Formula & Symmetry & Functional & Result \\
\hline
KLaS$_{2}$ (potassium lanthanum sulfide) & P6$_{3}$/mmc & r²SCAN & high-frequency dielectric constant 4.38 \\
TlMgCl$_{3}$ (thallium magnesium trichloride) & Pnma & r²SCAN & high-frequency dielectric constant 3.56 \\
silver calcium yttrium sulfide AgCa$_{2}$YS$_{4}$ & P2/m & r²SCAN & high-frequency dielectric constant 5.59; lowest optic-mode frequency ω$_{opt}$,min 20 cm⁻¹; frequency of the highest optical mode at the Γ point (LO–TO splitting included) 343 cm⁻¹; vibrational frequency of Ag with all other atoms fixed 42 cm⁻¹ \\
cesium molybdenum selenide Cs$_{2}$MoSe$_{4}$ & Pnma & r²SCAN & high-frequency dielectric constant 4.78 \\
cubic K$_{2}$O$_{3}$Sn$_{2}$ & - & r²SCAN & high-frequency dielectric constant 4.74 \\
potassium sodium thallium selenide KNaTl$_{2}$Se$_{4}$ & I422 & r²SCAN & high-frequency dielectric constant 7.51 \\
Cd2Os(CN)6 & P-31m & r²SCAN & high-frequency dielectric constant 3.82 \\
cesium zinc aluminum fluoride CsZnAlF$_{6}$ & Imma & r²SCAN & high-frequency dielectric constant 2.16; min. optical phonon freq. (Γ point) 52 cm⁻¹; frequency of the highest optical mode at the Γ point (LO–TO splitting included) 688 cm⁻¹ \\
ScPS$_{4}$ (scandium thiophosphate) & P4/nbm & r²SCAN & high-frequency dielectric constant 6.32 \\
cesium zinc tantalum telluride CsZnTaTe$_{4}$ & I$\bar{4}$ & r²SCAN & high-frequency dielectric constant 5.81; lowest optic-mode frequency ω$_{opt}$,min 27 cm⁻¹; frequency of the highest optical mode at the Γ point (LO–TO splitting included) 232 cm⁻¹; vibrational frequency of Cs with all other atoms fixed 38 cm⁻¹ \\
NaTl2GaF6 & Fm-3m & r²SCAN & high-frequency dielectric constant 2.89; min. optical phonon freq. (Γ point) 51 cm⁻¹; frequency of the highest optical mode at the Γ point (LO–TO splitting included) 524 cm⁻¹ \\
WOsCs2O8 & I-42m, tetragonal & r²SCAN & high-frequency dielectric constant 3.08; min. optical phonon freq. (Γ point) -26 cm⁻¹; frequency of the highest optical mode at the Γ point (LO–TO splitting included) 1010 cm⁻¹ \\
Zn2TeSe & R3m & r²SCAN & high-frequency dielectric constant 7.22 \\
calcium lead selenide CaPbSe$_{2}$ & R$\bar{3}$m & r²SCAN & high-frequency dielectric constant 7.72; lowest optic-mode frequency ω$_{opt}$,min 57 cm⁻¹; frequency of the highest optical mode at the Γ point (LO–TO splitting included) 242 cm⁻¹; total width Δω of the hyperbolic spectral ranges 123 cm⁻¹ \\
potassium lithium fluoride KLi$_{2}$F$_{3}$ & I4/mmm & r²SCAN & high-frequency dielectric constant 2.00 \\
ILaO$_{4}$ & Cc & r²SCAN & high-frequency dielectric constant 4.42 \\
CsF$_{3}$Ge & R3m & r²SCAN & high-frequency dielectric constant 2.45; min. optical phonon freq. (Γ point) 31 cm⁻¹; frequency of the highest optical mode at the Γ point (LO–TO splitting included) 548 cm⁻¹ \\
potassium lead lanthanum chloride KPbLaCl$_{6}$ & P$\bar{6}$ & r²SCAN & high-frequency dielectric constant 3.84 \\
SrZrO3 & Pnma & r²SCAN & high-frequency dielectric constant 4.25; min. optical phonon freq. (Γ point) 95 cm⁻¹; frequency of the highest optical mode at the Γ point (LO–TO splitting included) 787 cm⁻¹; average polar-mode frequency ⟨ω⟩ 165 cm⁻¹ \\
As$_{2}$RhSbSi$_{3}$ & Cm & r²SCAN & high-frequency dielectric constant 19.22 \\
stannite Cu$_{2}$SiTe$_{4}$Zn & - & r²SCAN & high-frequency dielectric constant 11.13 \\
CaBe2Cl6 & C2/c & r²SCAN & high-frequency dielectric constant 2.78 \\
sodium lithium arsenide Na$_{2}$Li$_{7}$As$_{3}$ & I4/mmm & GGA-PBEsol & high-frequency dielectric constant 8.15; min. optical phonon freq. (Γ point) 56 cm⁻¹; frequency of the highest optical mode at the Γ point (LO–TO splitting included) 427 cm⁻¹; average polar-mode frequency ⟨ω⟩ 74 cm⁻¹ \\
Be$_{4}$O$_{13}$S$_{3}$ & F$\bar{4}$3c & r²SCAN & high-frequency dielectric constant 2.01 \\